Computed values

harmonic transition-state theory on rev-vdW-DF2 gives the reaction Zr(N(CH3)2)3(Cp)* + H* → Zr(N(CH3)2)2(Cp)* + HN(CH3)2* on Al-terminated D023-ZrAl3(110) (remark: this method missed its lab check on barriers; the saddle is only one stage's, and another may be higher; DFT didn't follow the whole path) a log10 of the forward rate constant in s⁻¹ (200 °C, per site at unit coverages) of 1.4, a log10 of the forward rate constant in s⁻¹ (300 °C, per site at unit coverages) of 3.4, a log10 of the forward rate constant in s⁻¹ (400 °C, per site at unit coverages) of 4.8 and a log10 of the backward rate constant in s⁻¹ (300 °C, per site at unit coverages) of -7.4.
PBEsol on rescaled r2SCAN geometries gives the Ti-C pair (Ti on Co's site and interstitial C) in Co in Fm-3m (108-site supercell, 3.92 Å apart, sharing 1 host neighbour, C beside 6 Co) (remark: not checked against measurements) a binding energy (positive if they attract) of -0.040 eV.
PBE0-D3(BJ)/SMD//B3LYP-D4 with no outer waters predicts that the aqueous conversion of [Fe(C5H11NO2S)(OH)(H2O)4]²⁺ (octahedral, sextet, ligand bound by 1 carboxyl O, protonated at amine N) to [Fe(C5H10NO2S)(H2O)4]²⁺ (pentagonal bipyramidal, sextet, ligand bound by 1 amine N, 1 carboxyl O and 1 thioether S) (balanced by liquid water; ligand, in any protonation state: L-methioninate) (remark: not checked against measurements) has a standard Gibbs energy change at 25 °C of 21.1 kJ/mol.
r2SCAN gives an O atom (bonded to 3 In and 1 Zn; 2.59 Å from the defect) at interstitial H (charge +1; as a hydroxyl; nearest metals In at 2.5 Å, In at 2.6 Å, In at 2.7 Å, In at 2.8 Å and In at 3.2 Å) in In-Zn-O in the amorphous phase (In:Zn at. ratio 5:1) (remark: not checked against measurements; a learned potential made the glass; without the cell's charged background, about 0.2 eV higher per unit of positive charge; with the core hole its sign may differ) an initial-state O 1s binding-energy shift (relative to its element's mean in the defect-free film) of 0.66 eV and an initial-state O 1s binding-energy shift (relative to the same atom without the defect) of 0.41 eV.
PBEsol on HSE06 geometries gives a Cr dopant on a Hf site in ordered Hf0.5Zr0.5O2 in Pc, monoclinic (polar orthorhombic phase, Hf and Zr in alternate (001) planes, charge -1, spin 3/2, about C1 symmetry, nucleus: O with 1 Cr at 1.94 Å and 2 Zr at 2.02 to 2.17 Å, 1.94 Å from the atom with the most spin) an isotropic ¹⁷O hyperfine coupling a of 1.88 MHz, an axial ¹⁷O hyperfine coupling b (A∥ = a + 2b) of 2.04 MHz, a quadrupole coupling eQVzz/h of ¹⁷O of -2.69 MHz and a net spin on the atom (in its Voronoi cell) of 0.026 electrons.
rev-vdW-DF2 gives the reaction AlCl3* → AlCl2* + Cl* on Al-terminated RuAl(100) precovered with 1.9 chd per nm² (1.61 nm² cell, chd: 1,3-cyclohexadiene) (remark: the saddle has no imaginary mode on a rigid slab) a Al-Cl distance in the transition state (breaking bond) of 3.64 Å, a net Bader charge on the adsorbate in the transition state of -0.56 e and a zero-point correction to the forward barrier of -0.02 eV.
G0W0@ωB97X-D3(BJ)//ωB97X-D3(BJ) gives gaseous Mg(OH) (name: hydroxomagnesium) (remark: not checked against measurements) a binding energy of occupied level 1 (counted from the highest, with levels of like energy grouped) of 7.6 eV, a binding energy of occupied level 2 (counted from the highest, with levels of like energy grouped) of 10.5 eV, a binding energy of occupied level 3 (counted from the highest, with levels of like energy grouped) of 15.7 eV and a binding energy of occupied level 4 (counted from the highest, with levels of like energy grouped) of 28.8 eV.
r2SCAN+rVV10 predicts that restructured clean m-ZrO2(001) after adsorption of 5.6 HCl molecules per nm² (1.07 nm² supercell) (remark: a rebuilt layer, which a real surface needn't reach; from a provisional projection) has a mean ICOHP of the intact back bonds to O before the modification (surface Zr bonded to 1 Cl of the added atoms) of -4.79 eV and a mean ICOHP of the intact back bonds to O after the modification (surface Zr bonded to 1 Cl of the added atoms) of -4.50 eV.
r2SCAN+rVV10 predicts that a Bi dopant on a S site in ordered GeSe0.25S0.75 in P-1, triclinic (ordered alloy, Wyckoff position 2i, coordinated by 3 Ge at an average distance of 2.43 Å) has a Bader charge of the Bi atom (defect charge 0) of 0.02 e and a Bader charge of the Bi atom (defect charge -1) of -0.11 e.
ωB97X-D3(BJ) gives Ta(CH3O)Br4 + CH3OH → Ta(CH3O)2Br3 + HBr (gas-phase protonolysis) a Ta-O distance (new bond in the first product) of 1.86 Å, a Ta-O Mayer bond order (new bond in the first product) of 1.23, a Hirshfeld charge on the Ta in the first product of 0.62 e, a H-Br distance (new bond in the second product) of 1.42 Å and a H-Br Mayer bond order (new bond in the second product) of 0.99.
DD-PBE0 on r2SCAN geometries gives an additional W atom in carbon-doped oxide (SiCOH) with one methyl per Si atom (defect charge 0, energetically preferred site of each cell, arithmetic mean over cells) (remark: not checked against measurements; the glass is a bond-switching model) a solution energy (against a free W atom) of -1.87 eV.
r2SCAN predicts that Na on Mg's site next to interstitial H in MgO in Fm-3m (charge 0, Cs symmetry, atom: the defect's H, with 1 O, 1 Na and 2 Mg as neighbours) has a single-atom (Einstein) wavenumber (stiffest axis, with all other atoms held) of 3505 cm-1, a single-atom (Einstein) wavenumber (middle axis, with all other atoms held) of 1142 cm-1 and a single-atom (Einstein) wavenumber (softest axis, with all other atoms held) of 842 cm-1.
r2SCAN predicts that an In atom (bonded to 5 O; 3.90 Å from the defect) at interstitial H (charge +1; as a hydroxyl; nearest metals Ga at 2.5 Å, In at 2.7 Å, In at 2.8 Å, Ga at 3.1 Å and In at 3.1 Å) in In-Ga-O in the amorphous phase (In:Ga at. ratio 2:1) (remark: not checked against measurements; a learned potential made the glass; includes a lasting rearrangement of the glass; without the cell's charged background, about 0.2 eV higher per unit of positive charge; with the core hole its sign may differ) has an initial-state In 1s binding-energy shift (relative to its element's mean in the defect-free film) of -0.05 eV and an initial-state In 1s binding-energy shift (relative to the same atom without the defect) of 0.04 eV.
r2SCAN predicts that the 84 O atoms in amorphous multicomponent oxide with In, Ga and Zn cations in a mole ratio of 1:3:6 (pristine, quenched model 5) (remark: not checked against measurements; a learned potential made the glass) has a mean initial-state O 1s binding-energy shift (of the 5 bonded to 1 In, 1 Ga and 1 Zn, relative to the mean of all) of -0.15 eV, a mean initial-state O 1s binding-energy shift (of the 11 bonded to 1 In, 1 Ga and 2 Zn, relative to the mean of all) of -0.04 eV, a mean initial-state O 1s binding-energy shift (of the 8 bonded to 1 In and 3 Zn, relative to the mean of all) of -0.22 eV and a mean initial-state O 1s binding-energy shift (of the 8 bonded to 4 Zn, relative to the mean of all) of -0.13 eV.
r2SCAN ΔSCF on r2SCAN+rVV10 geometries predicts that an Al atom (bonded to 3 Cl, and to O of the surface) of intact adsorbed AlCl3 on clean monoclinic HfO2(-111) surface (θ = 0.76 nm⁻²) (remark: not checked against measurements) has a core-level Al 2p3/2 binding-energy shift (relative to Al bonded to 3 Cl in gaseous AlCl3) of -2.70 eV, an initial-state part of the Al 2p3/2 shift (relative to Al bonded to 3 Cl in gaseous AlCl3) of -1.44 eV and a final-state (screening) part of the Al 2p3/2 shift (relative to Al bonded to 3 Cl in gaseous AlCl3) of -1.26 eV.
r2SCAN+rVV10 gives the band of the in-plane vibration of H bonded to three Mo (the lower in wavenumber of 2 such; one mode per cell) at the reacting site after the step C5H5* → C5H4* + H* (earlier: Cp is adsorbed alone) on bare Mo(110) surface (1.1 nm² surface cell) (remark: such values missed their lab check in r2SCAN+rVV10; the product may have lower forms) a harmonic wavenumber of 795 cm-1 and a harmonic wavenumber with D in place of H of 562 cm-1.